First-principles data

## YTh2Sn2S3 (I4/mmm), (103) surface
r²SCAN+rVV10 results
γ_surf: 1.0 J m⁻²

## YCo2B2 (I4/mmm), (116) surface, no spin
DFT (PBEsol) results
γ_surf: 2.4 J m⁻²

## LaBiO2Se (Cmcm), (131) surface
DFT (r2SCAN) results
γ_surf: 0.7 J m⁻²

## Cu2HgTiSe4 (P-42m), (001) face
DFT (r2SCAN) results
remark: may be polar
γ_surf: 0.5 J m⁻²

## SbAsTe2S (P3m1), (0001) face
r²SCAN+rVV10 results
γ_surf: 0.2 J m⁻²

## (BF3)(CF4)2(SeF4) (P1), (10-1) face
r²SCAN+D4 results
γ_surf: 0.1 J m⁻²

## TlYTe4 (P4/nbm), (001) face
r²SCAN+rVV10 results
γ_surf: 0.3 J m⁻²

## ordered Cd0.75Zn0.25Se (P-43m), (210) face
r²SCAN+rVV10 results
γ_surf: 0.6 J m⁻²